## BaSrO$_4$ (Pmmm), 1 + 1 superlattice
DFT-PBEsol results
static permittivity: 12.2

## anatase (TiO$_2$)
r²SCAN+D3(BJ) results
static permittivity: 44.7
experiment: static permittivity 30 (anatase)

## Pb3ZnSTe3 (Amm2)
DFT-PBEsol results
remark: doubtful
static permittivity: 43.0

## K$_2$P$_2$SO$_5$ (Imm2)
DFT-PBEsol results
static permittivity: 4.8